Computed values

crystal & space group & case & method & remark & result \\
\hline
Nb$_2$Ni$_7$ & No. 12 & - & rMS-RPBEl & - & DOS near E$_F$ (about ±0.2 eV) 0.746 states/eV per atom \\
Y$_3$Sb$_2$Se (11-20) surface & No. 164 & 8.5 Å film & r²SCAN+D3(BJ)-ATM & - & DOS near E$_F$ (about ±0.2 eV) 0.434 states/eV per atom \\
Ta2Si & Pnma & (100) surface, 16.8 Å film & MS-PBEl & - & DOS near E$_F$ (about ±0.2 eV) 0.522 states/eV per atom \\
Pt5Se7Te3 & Cm & sheet, 2 layers & DFT (LDA) & - & DOS near E$_F$ (about ±0.2 eV) 0.181 states/eV per atom \\
HfPdZn$_4$ (101) surface & No. 123 & 11.5 Å film & DFT-HSE06 & - & DOS near E$_F$ (about ±0.2 eV) 0.424 states/eV per atom \\
PrRh2Si2 & I4/mmm & (100) surface, 4.0 Å film & PBEsol+U & - & DOS near E$_F$ (about ±0.2 eV) 0.729 states/eV per atom; spin polarization near the Fermi level 10.75 %; largest single-site spin moment (m$_{max}$) 1.959 μ_B \\
WTi$_3$Mo$_2$C$_6$ (100) surface & No. 12 & 9.2 Å film & r²SCAN+SOC & - & DOS near E$_F$ (about ±0.2 eV) 0.385 states/eV per atom \\
BaAgGaGe$_2$ (100) surface & No. 119 & 6.9 Å film & DFT-PBEsol & - & DOS near E$_F$ (about ±0.2 eV) 0.426 states/eV per atom \\
Hf$_4$MoPd$_3$ (110) surface & No. 123 & 11.5 Å film & SOGGA & - & DOS near E$_F$ (about ±0.2 eV) 1.005 states/eV per atom \\
Y$_3$NbRu$_4$ & No. 123 & - & vdW-DF-cx & - & DOS near E$_F$ (about ±0.2 eV) 0.461 states/eV per atom \\
ZrSeTe & No. 11 & - & optB86b-vdW & - & DOS near E$_F$ (about ±0.2 eV) 0.165 states/eV per atom \\
YZnGa$_3$ (100) surface & No. 107 & 8.3 Å film & DFT (LDA) & - & DOS near E$_F$ (about ±0.2 eV) 0.334 states/eV per atom \\
Ti$_4$VN$_4$ (001) surface & No. 87 & 6.3 Å film & TM & - & DOS near E$_F$ (about ±0.2 eV) 0.472 states/eV per atom; spin polarization near the Fermi level 18.67 %; largest single-site spin moment (m$_{max}$) 1.224 μ_B \\
Fe$_2$Rh$_6$B & No. 225 & - & DFT-HSE06 & - & DOS near E$_F$ (about ±0.2 eV) 0.474 states/eV per atom; spin polarization near the Fermi level 36.33 %; largest single-site spin moment (m$_{max}$) 3.784 μ_B \\
Sc$_3$Pd$_2$In$_3$ & No. 189 & - & HISS & - & DOS near E$_F$ (about ±0.2 eV) 0.445 states/eV per atom \\
Cu3Au-type MnNi$_3$ (311) surface & - & 4.2 Å film & DFT-r2SCAN & - & DOS near E$_F$ (about ±0.2 eV) 0.780 states/eV per atom; spin polarization near the Fermi level -60.28 %; largest single-site spin moment (m$_{max}$) 4.055 μ_B \\
WPd$_3$ (100) surface & No. 139 & 5.8 Å film & WC & - & DOS near E$_F$ (about ±0.2 eV) 1.135 states/eV per atom \\
La8AgSn2 & C2/m & (100) surface, 9.4 Å film & DFT-PBEsol & - & DOS near E$_F$ (about ±0.2 eV) 1.130 states/eV per atom \\
Sr$_2$Pd (101) surface & No. 140 & 5.1 Å film & DFT-PBEsol & - & DOS near E$_F$ (about ±0.2 eV) 0.552 states/eV per atom \\
Pd$_4$Ni$_2$Ge$_2$Si (010) surface & No. 38 & 16.3 Å film & DFT-HSE06 & - & DOS near E$_F$ (about ±0.2 eV) 0.204 states/eV per atom \\
SrPtIn (10-10) surface & No. 189 & 13.1 Å film & SOGGA & doubtful & DOS near E$_F$ (about ±0.2 eV) 0.555 states/eV per atom \\
Pt$_3$Ni (110) surface & No. 47 & 8.8 Å film & WC & - & DOS near E$_F$ (about ±0.2 eV) 1.794 states/eV per atom; spin polarization near the Fermi level -30.47 %; largest single-site spin moment (m$_{max}$) 0.837 μ_B \\
BaRh2GeP & I4mm & (100) surface, 6.0 Å film & HSE12s+SOC & - & DOS near E$_F$ (about ±0.2 eV) 0.385 states/eV per atom \\
WRh (100) surface & No. 51 & 6.6 Å film & DFT-r2SCAN & - & DOS near E$_F$ (about ±0.2 eV) 0.941 states/eV per atom \\
CaRu$_2$CP (100) surface & No. 63 & 5.7 Å film & DFT-r2SCAN & - & DOS near E$_F$ (about ±0.2 eV) 0.687 states/eV per atom \\
Sc$_3$Pd$_2$Zn & - & (110)-cut slab, about 9 Å thick & DFT-PBEsol & - & DOS near E$_F$ (about ±0.2 eV) 0.792 states/eV per atom \\
SnAsTe3 & P21/m & - & DFT-PBEsol & - & DOS near E$_F$ (about ±0.2 eV) 0.427 states/eV per atom \\
Pt$_8$Ag & No. 162 & - & MS1 & - & DOS near E$_F$ (about ±0.2 eV) 1.400 states/eV per atom \\
CoPd3Ni4 & I4/mmm & (100) surface, 3.7 Å film & PBEsol+SOC & - & DOS near E$_F$ (about ±0.2 eV) 1.609 states/eV per atom; largest single-site spin moment (m$_{max}$) 2.020 μ_B; maximum magnitude of the site-projected orbital moment 0.073 μ_B \\
TiMo$_2$Ga$_2$ (100) surface & No. 127 & 10.0 Å film & DFT-HSE06 & - & DOS near E$_F$ (about ±0.2 eV) 0.517 states/eV per atom \\
Sn$_3$AsTe$_2$ (001) surface & No. 12 & 6.6 Å film & DFT-PBEsol & - & DOS near E$_F$ (about ±0.2 eV) 0.422 states/eV per atom \\
NpPd$_2$Si$_2$ & No. 139 & - & DFT-PBEsol & not the ground state & DOS near E$_F$ (about ±0.2 eV) 1.829 states/eV per atom; spin polarization near the Fermi level 61.59 %; largest single-site spin moment (m$_{max}$) 3.411 μ_B \\